First-principles data

At the DFT-HSE06 level, a 2D form of P$_2$WO$_8$ in P$\bar{3}$m1, No. 164 (2 layers) shows a calculated band gap of 2.90 eV.

According to DFT-HSE06, the (010) surface of HfW3C4 in C2/m (6.2 Å film) has a calculated band gap of 0.00 eV.

According to DFT-PBEsol, ordered MgGeSeS$_{0.5}$Te$_{1.5}$ in Cm, No. 8 (remark: doubtful: the gap is so narrow that the bands may be crossed or inverted) has a calculated band gap of 0.09 eV.

According to DFT-PBEsol, Ba$_2$CdP$_2$ in Ibam, No. 72 has a calculated band gap of 0.64 eV.

At the DFT-HSE06 level, MnCoFe$_3$Ni$_3$ in I4mm, No. 107 shows a calculated band gap of 0.00 eV.

According to DFT-HSE06, the (100) surface of CaMgGe in Pnma (11.1 Å film) has a calculated band gap of 0.42 eV.

At the DFT-HSE06 level, the (0 1 0) surface plane of TaW$_3$Mo$_4$ in Immm, No. 71 (8.9 Å film) shows a calculated band gap of 0.00 eV.

At the DFT-HSE06 level, the (10-10) surface of LuAuIn in P-62m (6.7 Å film) shows a calculated band gap of 0.00 eV.